DFT results

tetragonal PdCs8I6(211) surface (space group I4/mmm, #139)
functional: r²SCAN+rVV10
surface energy per unit area: 0.22 J/m^2